Calculated properties

crystal; space group; case; method; remark; result
wurtzite GaN; #186; B_{Ga}–B_{Ga} complex, charge +1, C1 symmetry, local vibrational mode: the 9th highest of 13 found about its light atoms, in a phonon gap; r²SCAN; further local modes may be missing; "share of the mode's kinetic energy (on an N 1.60 Å from the defect's B) 0.21; share of the mode's kinetic energy (on the defect's B with the longer distance to its nearest N) 0.18; share of the mode's kinetic energy (on an N 1.66 Å from the defect's B) 0.12; share of the mode's kinetic energy (on an N 1.65 Å from the defect's B, the higher in share of 2 such) 0.12; share of the mode's kinetic energy (on an N 1.65 Å from the defect's B, the lower in share of 2 such) 0.10; share of the mode's kinetic energy (on an N 1.52 Å from the defect's B) 0.03"
amorphous In-Ga-Zn oxide (In:Ga:Zn = 1:3:2); -; "O atom (bonded to 2 In and 1 Ga; 2.67 Å from the defect) at an O vacancy (charge +2; the missing O was bonded to 2 In and 1 Ga; nearest metals In at 2.2 Å, Ga at 2.8 Å, In at 3.0 Å, Zn at 3.2 Å and Ga at 3.3 Å)"; r²SCAN; "such values missed their lab check; a learned potential made the glass; the sign means little, as η is near 1"; "quadrupole coupling C_Q of ¹⁷O -2.57 MHz; field-gradient asymmetry η 0.96"
β-Si3N4(0001) surface terminated with 6.0 NH2 and 6.0 NH per nm²; -; "band of the rock of CH3 bonded to C (mixed with the rock of CH2 bonded to C and N; the lower in wavenumber of 2 such; one mode per cell) at the reacting site before the step N-Hf(NH2)(NEtMe)2* + NH3 → N-Hf(NH2)2(NEtMe)* + HNEtMe (earlier: Hf(NEtMe)4 binds at N-H and loses NEtMe as HNEtMe, then NH3 replaces the grafted group's NEtMe with NH2, releasing HNEtMe), cell area 1.5 nm²"; rev-vdW-DF2; such values missed their lab check in r2SCAN+rVV10; harmonic wavenumber 773 cm-1
zinc-blende AlSb; -; Nb_{Al} defect; DD-RSH-CAM; "spin-orbit coupling matters here, and is left out; less sure for a partly filled d or f shell"; "transition level above valence band (0/-1) 1.35 eV; transition level below conduction band (0/-1) 0.44 eV"
amorphous In-Ga-Zn oxide (In:Ga:Zn = 2:3:1); -; "In atom (bonded to 5 O; 2.65 Å from the defect) at interstitial H (charge -1; as a hydroxyl; nearest metals Ga at 2.5 Å, In at 2.7 Å, In at 2.8 Å, In at 3.0 Å and Ga at 3.0 Å)"; r²SCAN; "such values missed their lab check, which had only other elements; a learned potential made the glass; it may ionize in a larger cell; metals trap two of the electrons, and in HSE06 such forms are almost never as stable as charge +1; the sign means little, as η is near 1"; "quadrupole coupling C_Q of ¹¹⁵In 197 MHz; field-gradient asymmetry η 0.90"
amorphous In-Ga-Zn oxide (In:Ga:Zn = 1:1:2); -; O atom (neighbours Zn at 1.98 Å (which has 4 O), Zn at 2.07 Å (4 O), In at 2.14 Å (6 O), In at 2.24 Å (5 O)), defect-free, quenched sample 6, 1 eV broadening, energy scale calibrated to ZnO's measured peak; r2SCAN with half a core hole; "such values missed their lab check; a learned potential made the glass"; "onset of the O K-edge absorption (where the cross-section reaches 0.25 Mb) 531.52 eV; centroid of the O K-edge absorption (over 528 to 548 eV) 538.53 eV; peak energy of the O K-edge absorption (1st of 3 peaks) 533.5 eV; peak energy of the O K-edge absorption (2nd of 3 peaks) 538.6 eV; peak energy of the O K-edge absorption (3rd of 3 peaks) 547.1 eV"
alpha-Al2O3; #167; Tc_{Al} defect, charge +1, spin 3/2, about C3 symmetry, nucleus: Al with 6 O at 1.82 to 2.01 Å, 2.86 Å from the atom with the most spin, mean of 3 alike; DD-PBE0 on HSE06 geometries; -; "quadrupole coupling eQVzz/h of ²⁷Al -2.61 MHz; net spin on the atom (in its Voronoi cell) 0.003 electrons"
monoclinic ZrO2; -; La_{Zr}–Nb_{Zr} complex, charge -1, spin 1/2, about C1 symmetry, nucleus: Nb with 7 O at 1.98 to 2.29 Å, part of the defect and with the most spin; DD-PBE0 on HSE06 geometries; "transition-metal guests' couplings missed their lab check; much of the isotropic part may be the PAW potential's error; the PAW potential put a test molecule's isotropic part far off; the orbital term is left out, and may be large"; isotropic ⁹³Nb hyperfine coupling a -237 MHz
NbAl3(101); #139; D022 structure, 17.5 Å slab, relaxed in the 1×1 cell, cut between atomic planes 0.87 Å apart, with Al outermost on both sides; r²SCAN; r2SCAN probably overstates the clean faces' magnetism; "work function (the lower of its 2 distinct values) 3.78 eV; work function (the higher of its 2 distinct values) 4.36 eV"
ZB ZnS(110) at a coverage of 1 H2S per top-layer Zn (2/3 as H2S*, 1/3 as SH* + H*); -; band of the antisymmetric C-H stretch of CH3 bonded to Si (6 modes per cell) at the reacting site after the step S-H* + SiMe3(NMe2) → S-SiMe3* + HNMe2, cell area 1.2 nm²; GGA-PBEsol; "not checked against measurements; the product may have lower forms; rough, from few k-points"; infrared intensity (per cell, summed over both in-plane directions) 5.0 km/mol
reaction Ni(CO)4* → Ni(CO)3* + CO* on Ni-terminated δ-Ni2Si(100) (axes b < a < c) precovered with 4.8 I per nm²; -; surface cell area 1.05 nm²; r2SCAN+rVV10//rev-vdW-DF2; "the same calculation in rev-vdW-DF2 missed its lab check on clean surfaces' barriers; the layer rearranges into a higher form than its reference, and a lower one may exist; it may split as it lands; the saddle has no imaginary mode on a rigid slab"; activation barrier from the adsorbed reactant 0.05 eV
rock-salt Zn0.67Mg0.33O with 12.5% Al substitution and 6.25% compensating cation vacancies (both per cation site); -; relaxed lattice parameters and positions (zero stress), one Zn23Mg16Al6O48 SQS, no configurational averaging; r2SCAN+rVV10; this method missed its lab check; energy relative to the wurtzite phase -39.2 meV per formula unit
3C-SiC; -; Pt_{Si} defect, 3C polytype, charge 0, spin 1, about Cs symmetry, nucleus: C with 4 Si at 1.88 to 1.89 Å, 4.78 Å from the atom with the most spin, mean of 4 alike; r2SCAN on HSE06 geometries; "the ground state is unsure; in a test radical the isotropic part was over 25% off the all-electron value"; "isotropic ¹³C hyperfine coupling a 11.8 MHz; axial ¹³C hyperfine coupling b (A∥ = a + 2b) 1.53 MHz"
the reaction HCOOH* → HCOO* + H* on Mo(321) precovered with 10.8 F per nm²; -; 1.11 nm² cell; harmonic transition-state theory on rev-vdW-DF2; this method missed its lab check on clean surfaces' barriers; "log10 of the forward rate constant in s⁻¹ (200 °C) 7.6; log10 of the forward rate constant in s⁻¹ (300 °C) 8.6; log10 of the forward rate constant in s⁻¹ (400 °C) 9.3; log10 of the backward rate constant in s⁻¹ (300 °C, per site at unit coverages) 3.3"
Hf(NH3)Br* → Hf(HBr)(NH2)* on Hf/N-terminated HfN(100); -; -; r2SCAN+rVV10//rev-vdW-DF2; "the same calculation in rev-vdW-DF2 missed its lab check; the path's real top is probably higher; only an estimate, as no saddle converged; a reactant or product has no intact minimum"; activation barrier from the adsorbed reactant 1.84 eV
interstitial H near the interface of GeO2 on Ge(001); -; 7.7 Å into the Ge from interface 2, bonded to 2 Ge at charge +1, bonded to 1 Ge at charge -1; HSE; "one site in one model; this method missed its lab check"; isotropic Ge-73 hyperfine coupling of the atom with the most spin (charge state 0) -99.7 MHz
H_i point defect near the interface of a-Al2O3 on a-Si3N4; -; 1.1 Å from interface 2 in a-Si3N4, bonded to 1 O for q = +1 and to 1 Al + 1 Si for q = -1; r²SCAN; "one site in one model; a metastable level in HSE06; the same calculation in HSE06 missed its lab check"; transition level above valence band of amorphous Si3N4 (0/-1) 0.59 eV
B1 MgO; -; B_{Mg}–Ti_{Mg} complex, charge -1, spin 1, about Cs symmetry, nucleus: Ti with 6 O at 2.08 to 2.28 Å and 1 B at 2.17 Å, part of the defect and with the most spin; HSE; not checked against measurements; "quadrupole coupling eQVzz/h of ⁴⁷Ti -37.5 MHz; field-gradient asymmetry η 0.52"
amorphous In-Zn oxide (In:Zn = 1:2); -; "O atom (bonded to 2 In and 2 Zn; 3.00 Å from the defect) at interstitial H (charge -1; as H on metal; nearest metals Zn at 1.7 Å, Zn at 1.8 Å, In at 2.9 Å, Zn at 3.0 Å and Zn at 3.2 Å)"; r²SCAN; "not checked against measurements; a learned potential made the glass; usually not the lowest form at this charge; without the cell's charged background, about 0.2 eV higher per unit of positive charge; with the core hole its sign may differ"; "initial-state O 1s binding-energy shift (relative to its element's mean in the defect-free film) -0.49 eV; initial-state O 1s binding-energy shift (relative to the same atom without the defect) -0.26 eV"
short-circuited NiAl/PbZr0.5Ti0.5O3/NiAl (001) heterostructure with Ni-terminated NiAl and with PbZr0.5Ti0.5O3 in the tetragonal P4mm phase; -; 16 cation planes thick, ending in (Zr,Ti)O2 below and PbO above, ordered alloy, CsCl-type NiAl strained to fit the film, abrupt single-domain model, polarized away from the top interface, at the interface that the polarization points toward; r2SCAN+rVV10; not checked against measurements; "areal density of contacts from the film's Zr to the electrode's Ni 12.6 per nm²; shortest length of contacts from the film's Zr to the electrode's Ni 2.67 Å; mean length of contacts from the film's Zr to the electrode's Ni 2.69 Å; areal density of contacts from the film's Zr to the electrode's Al 3.1 per nm²; shortest length of contacts from the film's Zr to the electrode's Al 3.08 Å; mean length of contacts from the film's Zr to the electrode's Al 3.08 Å"
fourth transition state in the aqueous cleavage of the Ge-Ge bond of Ge(OH)2F-GeH3 (a cluster model of germanium) by F⁻; -; "3 further explicit waters, etchant at 1 mol/L, associative path; at this point: 2 H transfers"; B3LYP-D4/C-PCM; -; "Ge-Ge distance (bond to the leaving group) 6.063 Å; magnitude of the imaginary frequency 423 cm-1"
clean TiN(100); -; "C atom (bonded to 3 H and Al; one of 2 alike) of intact adsorbed AlHMe2, adsorption density 0.86 nm⁻²"; r2SCAN ΔSCF on r2SCAN+rVV10 geometries; "not checked against measurements; the hole is probably overscreened in this small cell"; "core-level C 1s binding-energy shift (relative to C bonded to 3 H and Al in gaseous AlHMe2, after adding the adsorbate-free surface's work function) -2.29 eV; final-state (screening) part of the C 1s shift (relative to C bonded to 3 H and Al in gaseous AlHMe2, after adding the adsorbate-free surface's work function) -2.11 eV"
6-layer WSe2 slab with layer registry AbA BcB CaC AbA CaC AbA, anions in capitals; -; atomic planes listed from the bottom, A/B/C for anions and a/b/c for cations; HSE06 on r2SCAN+rVV10 geometries; not checked against measurements; "share of the conduction band minimum on layer 5 from the bottom 8 %; share of the conduction band minimum on layer 6 from the bottom 2 %"
Ni2Al3; #164; vacancy-assisted Cu migration, substitutional on the Ni site, paired with V_Ni; optB86b-vdW on r2SCAN geometries; not checked against measurements; solute-vacancy binding energy (positive if they attract) 0.05 eV
amorphous In-Ga oxide (In:Ga = 1:5); -; "Ga atom (bonded to 4 O; 3.66 Å from the defect) at an O vacancy (charge +2; the missing O was bonded to 3 Ga; nearest metals Ga at 1.6 Å, Ga at 2.4 Å, Ga at 3.1 Å, In at 3.3 Å and Ga at 3.6 Å)"; r²SCAN; "such values missed their lab check; a learned potential made the glass; includes a lasting rearrangement of the glass; the sign means little, as η is near 1"; "quadrupole coupling C_Q of ⁷¹Ga -13.9 MHz; field-gradient asymmetry η 0.95"
gaseous Al(SH); -; name: (sulfanyl)aluminium; G0W0@ωB97X-D3(BJ)//ωB97X-D3(BJ); -; binding energy of occupied level 1 (counted from the highest, with levels of like energy grouped) 8.7 eV
otherwise clean Si(001)-2×1, with its top layer of Ge; -; "band of the antisymmetric Ge-Si stretch of SiH bonded to two Ge and Si (mixed with the motion of the slab's own bonds; one mode per cell) at the reacting site after the step SiH2* → SiH* + H* (bridging neighbouring atoms of two dimers in one row (Ge and Ge)), 2.4 nm² cell"; rev-vdW-DF2; the product may have lower forms; harmonic wavenumber 324 cm-1
a-InGaZnO (In:Ga:Zn = 4:1:1); -; O atom (bonded to 3 In at 2.03 to 2.14 Å), pristine structure from quench run 5; r²SCAN; "such values missed their lab check; a learned potential made the glass"; "quadrupole coupling C_Q of ¹⁷O 5.09 MHz; field-gradient asymmetry η 0.18"
zinc-blende BAs; -; Be_{B}–C_{As} complex, lowest-energy configuration for each charge state; HSE; not checked against measurements; "relaxation volume (charge 0) -9.7 Å³; slope of the formation energy with tensile biaxial strain in the (001) plane (charge 0) 134 meV/%; slope of the formation energy with tensile strain under uniaxial stress along [110] (charge 0, minimum over orientations) 47 meV/%; slope of the formation energy with tensile strain under uniaxial stress along [110] (charge 0, maximum over orientations) 84 meV/%"
adsorbed IrCl(CO)3 on Ir(111) with preadsorbed Zn at 15.5 atoms/nm²; -; surface cell area 1.03 nm²; rev-vdW-DF2; "this method missed its lab check on clean surfaces; it may split as it lands"; adsorption energy (negative if bound) -1.39 eV
Ga2O3 (amorphous); -; "Ga atom (neighbours O at 1.84, 1.86, 1.90 and 1.93 Å; nearest metal Ga at 2.84 Å; 2.55 Å from the defect) at an O vacancy (charge +2; the missing O was bonded to 3 Ga; nearest metals Ga at 2.3 Å, Ga at 2.3 Å, Ga at 2.5 Å, Ga at 3.1 Å and Ga at 3.1 Å)"; HSE06 ΔSCF on r2SCAN geometries; "not checked against measurements; a learned potential made the glass; without the cell's charged background, about 0.2 eV higher per unit of positive charge"; core-level Ga 2p binding-energy shift (relative to its element's mean in the defect-free film) 0.70 eV
CH3C(CH)NH2* → CH2C(CH)NH2* + H* step on a θ-CuAl2(101) slab with mixed Al/Cu termination; -; -; rev-vdW-DF2; this method missed its lab check; activation barrier from the adsorbed reactant 1.14 eV